## calcium tin telluride Ca₂SnTe₃ (space group #164)
DFT-LDA results
mean electron effective mass: 0.42 m_e

## tantalum molybdenum sulfide TaMo₃S₈ (space group #44)
mTASK results
density of states within about 0.4 eV of the Fermi level: 0.221 states/eV per atom

## C₅₂H₄₆O₄ (space group #2)
rVV10 results
computed band gap: 1.82 eV

## Ge₂SnS₂Te (space group #164)
PET-OMAD-S (machine-learned potential) results
lowest optical phonon at the zone centre (negative if imaginary): -68.82 cm⁻¹